DFT results

Within PET-OMat-S (machine-learned potential), CsNa$_2$SbSeS$_3$ (space group Cm, no. 8) is found to have a transverse sound velocity v$_t$ of the polycrystalline aggregate of 1.674 km s⁻¹ and a Debye temperature from elastic constants of 174.9 K.

Within PET-MAD-S 1.6 (machine-learned potential), the barium hafnium titanium phosphide Ba$_3$HfTi$_2$P$_6$ (space group C2/m, no. 12) is found to have a transverse sound velocity v$_t$ of the polycrystalline aggregate of 3.109 km s⁻¹ and a Debye temperature from elastic constants of 358.1 K.

Within PET-OMat-S (machine-learned potential), Na$_2$LaBiSe$_2$S$_2$ (space group P2/m, no. 10) is found to have a transverse sound velocity v$_t$ of the polycrystalline aggregate of 2.107 km s⁻¹ and a Debye temperature from elastic constants of 232.6 K.

Nb$_2$MoAl$_9$ intermetallic (space group Fmmm, no. 69) was studied in HSE06, where its transverse sound velocity v$_t$ of the polycrystalline aggregate equals 4.804 km s⁻¹ and its Debye temperature from elastic constants equals 634.2 K.

Mn$_2$FePb intermetallic (space group P4/mmm, no. 123) was studied in PBEsol, where its transverse sound velocity v$_t$ of the polycrystalline aggregate equals 2.341 km s⁻¹ and its Debye temperature from elastic constants equals 317.5 K.

V$_2$Al$_5$Zn intermetallic (space group Cmmm, no. 65) was studied in r2SCAN, where its transverse sound velocity v$_t$ of the polycrystalline aggregate equals 4.872 km s⁻¹ and its Debye temperature from elastic constants equals 657.6 K.

ordered Mg$_{0.25}$Cd$_{0.75}$Te$_{0.25}$S$_{0.75}$ (space group Cm, no. 8) was studied in PET-MAD-S 1.6 (machine-learned potential), where its transverse sound velocity v$_t$ of the polycrystalline aggregate equals 1.883 km s⁻¹ and its Debye temperature from elastic constants equals 210.8 K.

Cs$_2$Ag$_2$HfSe$_3$S (space group P1, no. 1) was studied in PBEsol, where its transverse sound velocity v$_t$ of the polycrystalline aggregate equals 1.561 km s⁻¹ and its Debye temperature from elastic constants equals 166.7 K.

ordered SrPbGeSb$_{1.5}$As$_{0.5}$ (space group Cm, no. 8) was studied in PBEsol, where its transverse sound velocity v$_t$ of the polycrystalline aggregate equals 1.912 km s⁻¹ and its Debye temperature from elastic constants equals 204.8 K.

Within PET-OMAD-S (machine-learned potential), Mo6AlSn (space group Pm-3) is found to have a transverse sound velocity v$_t$ of the polycrystalline aggregate of 3.596 km s⁻¹ and a Debye temperature from elastic constants of 476.9 K.

Within HSE06, SrAgI$_2$Br (space group C2, no. 5) is found to have a transverse sound velocity v$_t$ of the polycrystalline aggregate of 1.250 km s⁻¹ and a Debye temperature from elastic constants of 125.1 K.

Y$_2$ScPt$_6$Pd$_3$ intermetallic (space group C2/m, no. 12) was studied in PET-OMat-S (machine-learned potential), where its transverse sound velocity v$_t$ of the polycrystalline aggregate equals 2.173 km s⁻¹ and its Debye temperature from elastic constants equals 281.6 K.

Within HSE06, K$_2$AuBrCl$_3$ (space group Amm2, no. 38) is found to have a transverse sound velocity v$_t$ of the polycrystalline aggregate of 1.357 km s⁻¹ and a Debye temperature from elastic constants of 141.9 K.

the yttrium cobalt silicide YCoSi (space group P4/nmm, no. 129) was studied in PBEsol, where its transverse sound velocity v$_t$ of the polycrystalline aggregate equals 3.065 km s⁻¹ and its Debye temperature from elastic constants equals 396.2 K.

MgCd$_2$C$_3$N$_6$ (space group C2/m, no. 12) was studied in PET-OMAD-S (machine-learned potential), where its transverse sound velocity v$_t$ of the polycrystalline aggregate equals 2.452 km s⁻¹ and its Debye temperature from elastic constants equals 357.2 K.

Within SevenNet-0 (machine-learned potential), FeCo2Pt6Ni3 (space group C2/m) is found to have a transverse sound velocity v$_t$ of the polycrystalline aggregate of 2.110 km s⁻¹ and a Debye temperature from elastic constants of 296.9 K.